First-principles data

We ran hybrid DFT (HSE06) on the cadmium mercury telluride CdHgTe2 (Pmm2) and found that its calculated minimum vertical band gap is 0.652 eV.
When InGa2BP4 (R3m) (ε_biax = -0.5% in the (0001) plane) is calculated with DFT (r2SCAN), the lowest zone-centre optic mode frequency (negative when imaginary) is 53.50 cm-1.
We ran BLYP on the iron platinum silicide FePtSi2 (P4/mmm) and found that its average DOS within approximately ±0.2 eV of the Fermi level is 0.349 states/eV per atom, its ⟨v_F⟩ is 6.709 10⁵ m/s, its spin polarization around the Fermi energy is 7.03 % and its largest local magnetic moment (spin contribution) is 1.403 μB.
We ran HISS on the gold indium aluminum telluride AuIn4AlTe8 (P-42m) and found that its calculated energy gap is 1.3 eV.
We ran SOGGA on intermetallic VZr2 (P6/mmm) and found that its longitudinal sound velocity v_l (polycrystalline) is 4.967 km/s, its transverse sound velocity v_t of the polycrystalline aggregate is 2.524 km/s and its θ_D from elastic constants is 317.1 K.
When Ti3Te2 (I4/mmm) is calculated with optPBE-vdW, the volume is 23 Å³/atom.
We ran r²SCAN+D3(BJ) on CsLi2ScBr6 (R-3) and found that its E_f is -2.1 eV atom⁻¹.
We ran DFT (r2SCAN) on Cs2La2ZnCdTe6 (Amm2) and found that its average ε_∞ is 5.625 and its polarization-averaged long-wavelength refractive index is 2.372.